When C16H10ZnN4S4 (C2) (biaxially strained by +1% in the (010) plane) is calculated with r2SCAN+D3(BJ)-ATM (remark: doubtful), the CBM effective mass is 2.61 m_e.
We ran DFT-HSE06 on Zn2Ge2Sb3P (C2) and found that its calculated band-gap energy is 0.76 eV.
We ran optPBE-vdW on C18H10F3NO6S4 (P-1) and found that its calculated band-gap energy is 0.96 eV.
When MoCu3S4 (P-43m) (cell parameters taken from MoCu3Se4) is calculated with DFT-PBEsol, the magnetic moment per atom is 0.12 μB/atom.